Simulation summary

| formula | system | theory | remark | net Ir gain per ALD cycle at a substrate temperature of 400 °C [atoms/nm²] |
|---|---|---|---|---|
| thermal ALD of Ir on Ir(100) from IrCp(CO)2, then N2H4 | doses: 10 Pa for 2 s then 100 Pa for 10 s, with 5 s purges | a mean-field microkinetic model on rev-vdW-DF2 (worse than guessing on published processes) | this model missed its lab check; the precursor already loosens a ligand as it lands; the model has no sink for the precursor's carbon, so any that stays limits growth; self-limited growth | 3.1 |